When a top Hf atom (originally bonded to 6 F) carrying 2 Me2amd (the surface has 2 F fewer; Me2amd = N,N'-dimethylacetamidinate) on (-111) facet of HfF4 (simulation cell with a 1.78 nm² cross-section parallel to the surface) is calculated with r²SCAN+rVV10, the Bader charge of the Hf atom is 2.72 e, the net Bader charge of all ligands is -0.99 e, the Δz(Hf), outward positive is 0.14 Å, the shortest surface bond of the Hf atom is 2.17 Å and the CN of Hf to the surface (remaining bonds, excluding ligands) is 4.